Computed values

compound	system	theory	quadrupole coupling eQVzz/h of ⁶⁹Ga [MHz]	net spin on the atom (in its Voronoi cell) [electrons]
wurtzite GaN	(Mn_Ga–V_N) defect complex, charge 0, spin 5/2, about Cs symmetry, nucleus: Ga with 4 N at 1.94 to 1.97 Å, 5.13 Å from the atom with the most spin	r2SCAN on HSE06 geometries	6.78	0.005